Calculated properties

formula & symmetry & functional & net magnetic moment μ [μB/atom] & experiment \\
\hline
CoNi & P4/nmm, no. 129 & r2SCAN & 1.27 & CoNi (Fm-3m): saturation moment per atom 1.2 μB (extrapolated to 0 K and infinite field, magnetic induction) \\
K$_3$CuCd$_2$F$_9$ & C2/m, no. 12 & r2SCAN+U & 0.00 & - \\